First-principles data

Q: What does LAK on r2SCAN geometries give for a Ga atom (bonded to 4 O at 1.79 to 1.89 Å) (the lower in coupling of 2 such) in amorphous Ga-Zn oxide (Ga:Zn = 5:1) (defect-free, quenched sample 3) (remark: such values missed their lab check; a learned potential made the glass)?
A: The gallium-71 quadrupolar coupling C_Q is -25.2 MHz.

Q: What does r2SCAN with semicore states give for a Ga atom (bonded to 4 O at 1.83 to 1.90 Å) in a-InGaO (In:Ga = 1:2) (defect-free, quenched sample 7) (remark: such values missed their lab check; a learned potential made the glass)?
A: The gallium-71 quadrupolar coupling C_Q is -25.2 MHz.

Q: What does HSE06 on r2SCAN geometries give for a Ga atom (bonded to 5 O; 3.64 Å from the defect) at an O vacancy (charge 0; the missing O was bonded to 1 In, 2 Ga and 1 Zn; nearest metals In at 1.6 Å, Ga at 1.7 Å, Ga at 2.3 Å, Zn at 2.8 Å and Ga at 3.4 Å) in a-InGaZnO (In:Ga:Zn = 2:3:1) (remark: such values missed their lab check; a learned potential made the glass)?
A: The gallium-71 quadrupolar coupling C_Q is 10.0 MHz.

Q: What does r2SCAN give for a Ga atom (bonded to 4 O; 3.18 Å from the defect) at interstitial H (charge +1; as a hydroxyl; nearest metals Ga at 2.3 Å, Ga at 2.4 Å, Ga at 2.4 Å, Ga at 2.5 Å and Ga at 2.9 Å) in amorphous Ga$_2$O$_3$ (remark: such values missed their lab check; a learned potential made the glass)?
A: The gallium-71 quadrupolar coupling C_Q is 24.8 MHz and the electric field gradient asymmetry parameter is 0.30.

Q: What does HSE06 on r2SCAN geometries give for a Ga atom (with a share of the trapped electrons; neighbours O at 1.84, 1.87 and 1.90 Å; nearest metal In at 2.63 Å; 1.93 Å from the defect) at an O vacancy (charge 0; the missing O was bonded to 1 In, 1 Ga and 2 Zn; nearest metals In at 1.6 Å, Ga at 1.9 Å, Zn at 2.1 Å, Zn at 2.1 Å and Zn at 3.5 Å) in a-InGaZnO (In:Ga:Zn = 1:3:6) (remark: such values missed their lab check; a learned potential made the glass)?
A: The gallium-71 quadrupolar coupling C_Q is 15.2 MHz and the electric field gradient asymmetry parameter is 0.65.

Task: estimate the HSE06 on r2SCAN geometries result for a Ga atom (bonded to 4 O; 2.79 Å from the defect) at an O vacancy (charge +2; the missing O was bonded to 1 Ga and 2 Zn; nearest metals Zn at 2.5 Å, Zn at 2.5 Å, Ga at 2.8 Å, Ga at 3.1 Å and Ga at 3.4 Å) in amorphous Ga-Zn oxide (Ga:Zn = 1:1) (remark: such values missed their lab check; a learned potential made the glass; includes a lasting rearrangement of the glass).
Answer: gallium-71 quadrupolar coupling C_Q -20.2 MHz

Task: estimate the LAK on r2SCAN geometries result for a Ga atom (bonded to 5 O; 3.44 Å from the defect) at an O vacancy with one H 2.3 Å away (charge -1; as H on metal; the missing O was bonded to 2 In and 2 Zn; the metals nearest to the vacant site are Zn at 1.6 Å, In at 1.8 Å, Zn at 1.9 Å, In at 2.3 Å and Ga at 3.4 Å) in a-InGaZnO$_4$ obtained at a quenching rate of 270 K ps⁻¹ (remark: such values missed their lab check; a learned potential made the glass; it may ionize in a larger cell; metals trap two of the electrons, and in HSE06 such forms are almost never as stable as charge +1).
Answer: gallium-71 quadrupolar coupling C_Q 23.5 MHz

Q: What does HSE06 on r2SCAN geometries give for a Ga atom (with a share of the trapped electrons; neighbours O at 1.90, 1.99, 2.02 and 2.04 Å; nearest metal In at 2.85 Å; 1.82 Å from the defect) at an O vacancy (charge 0; the missing O was bonded to 1 In and 2 Ga; nearest metals In at 1.4 Å, Ga at 1.8 Å, Ga at 2.3 Å, In at 3.5 Å and In at 3.5 Å) in amorphous In-Ga-Zn oxide (In:Ga:Zn = 3:1:1) (remark: such values missed their lab check; a learned potential made the glass; it may ionize in a larger cell)?
A: The gallium-71 quadrupolar coupling C_Q is 15.3 MHz and the electric field gradient asymmetry parameter is 0.70.